compound; symmetry; case; method; remark; result; measured
W5Co; Cmmm; -2.25% uniaxial strain along [100], other dimensions held; PBEsol+DMFT; -; "long-time d-shell moment in the paramagnet (maximum over sites) 0.943 μ_B; largest instantaneous d-electron local moment 1.632 μ_B; QP mass enhancement 1.938"; -
Y4CdAuZn2; Pmm2, no. 25; -; r2SCAN; -; "a-axis lattice constant 3.625 Å; unit-cell edge length b 5.103 Å; cell parameter along the c axis 10.18 Å; crystallographic density Dx 7.017 g cm⁻³; mean nearest-neighbor separation 3.084 Å; shortest Au nearest-neighbour distance 3.103 Å"; -
Cd2Zn2Se3Te; C2, no. 5; -; PBE0; -; calculated E_gap 2.41 eV; -
Ag2CuAu2; I4mm, no. 107; -; vdW-DF3-opt1; doubtful; density of states within about 0.2 eV of the Fermi energy 0.257 states/eV per atom; -
Ba2Pt2Au2BiAsSb2; Pm; -; LDA; -; density of states within about 0.2 eV of the Fermi energy 0.341 states/eV per atom; -
TlNaBi2Ti4O12; Amm2, no. 38; -; mBEEF; doubtful: it includes the strain energy of another functional's geometry; E_form -2.53 eV/atom; -
zincblende gallium nitride; F-43m, no. 216; -; HSE06; -; "a-axis lattice constant 4.497 Å; crystallographic density Dx 6.115 g cm⁻³; mean nearest-neighbor separation 1.947 Å; shortest N nearest-neighbour distance 1.947 Å; longest center-to-vertex distance in the N coordination polyhedron 1.947 Å"; a = 4.52 Å (3C, 298 K), density 6.08 g/cm³ (zincblende)
WTa2Co; R-3m, no. 166; -; EAM (force field); -; volume per atom 15.7 Å³ per atom; -
Cd4MgHgSe4Te2; Pmm2, no. 25; at 1.5 GPa; PET-OMat-S (machine-learned potential); -; volume per atom 30.6 Å³ per atom; -
KLiMg3O4; Cm, no. 8; -; PBEsol; -; direction-averaged hole mass mh (harmonic mean) 3.173 m₀; -
Pd4InSn2Sb; Pmm2, no. 25; -; PBEsol+DMFT; -; "long-time d-shell moment in the paramagnet (maximum over sites) 0.017 μ_B; largest instantaneous d-electron local moment 0.698 μ_B; QP mass enhancement 1.006"; -
FeCoAl; I4mm, no. 107; on the lattice of FeCoGa; WC; -; "density of states within about 0.2 eV of the Fermi energy 0.677 states/eV per atom; average Fermi velocity 3.334 10⁵ m/s; spin polarisation in the vicinity of the Fermi level -32.40 %; largest local magnetic moment (spin contribution) 2.149 μ_B; magnetocrystalline anisotropy energy (MAE, easy axis positive) 0.078 meV atom⁻¹; Ku 1.060 MJ/m³"; -